ordered In2.5Ga0.5As2N (P1, triclinic) by LDA → energy of mixing from In5GaAs6 and In5GaN6 in the Cm structure 77.88 meV/atom
ordered Hf0.5Ti0.5SSe, bismuth replacing hafnium in a sheet, dopant: Bi, 25% by rev-vdW-DF2 → density of states within about 0.4 eV of the Fermi level 0.169 states/eV per atom
TeSe5 (C2, monoclinic) by HSE06@PBE → theoretical band gap 1.23 eV
(101) C16 Al2Cu surface, film thickness 7.6 Å by PBE → work function 4.45 eV